{"compound": "CuAl2Si2N5", "space_group": "P21", "method": "DFT-r2SCAN", "calculated band-gap energy [eV]": 2.62}
{"compound": "K₂GeSe₃", "space_group": "No. 2", "method": "DFT-HSE06", "calculated band-gap energy [eV]": 2.77}
{"compound": "K2ZnTiO4", "space_group": "I-4", "method": "r2SCANh", "calculated band-gap energy [eV]": 5.12}
{"compound": "Cs₂BaSrI₆", "space_group": "No. 14", "method": "DFT-HSE06", "calculated band-gap energy [eV]": 5.10}
{"compound": "Lu₂TeO₆", "space_group": "No. 163", "method": "DFT-HSE06", "calculated band-gap energy [eV]": 5.04}
{"compound": "La₄ThP₃S₂", "space_group": "No. 139", "method": "DFT-r2SCAN", "calculated band-gap energy [eV]": 0.00}
{"compound": "IrZn", "space_group": "P63/mmc", "method": "DFT-r2SCAN", "calculated band-gap energy [eV]": 0.00}
{"compound": "CaTiTeO₆", "space_group": "No. 7", "method": "DFT-HSE06", "calculated band-gap energy [eV]": 3.67}